Simulation summary

- Fe3Co4Ge2 in P-3m1: DFT (r2SCAN) maximum local magnetic moment 3.06 μB, saturation magnetisation μ_0M_s 1.62 T, absolute spin polarisation at the Fermi level 41 %, ferromagnetic stabilization energy relative to the lowest competing magnetic order 103 meV per magnetic atom
- tetragonal Gd3InSi in I4/mcm: DFT (r2SCAN) maximum local magnetic moment 7.45 μB, saturation magnetisation μ_0M_s 0.00 T, absolute spin polarisation at the Fermi level 0.00 %, ferromagnetic stabilization energy relative to the lowest competing magnetic order -22 meV per magnetic atom
- Y2Zr2N3 in C2/m: DFT (r2SCAN) G 106 GPa, elastic modulus (E) 260 GPa
- Zr5CuIn3 in P-62m: DFT (PBEsol) atomic volume 20.8 Å³ per atom